First-principles data

| crystal | space group | system | functional | result |
|---|---|---|---|---|
| caesium cadmium bromide | No. 194 | H interstitial | HSE06 | (+1/−1) transition level above the valence band 2.68 eV; (+1/−1) transition level below the conduction band 1.43 eV |
| IGZO | No. 160 | W dopant on a Zn site | HSE06 | (+4/+3) transition level above the valence band 1.92 eV; (+4/+3) transition level below the conduction band 1.10 eV |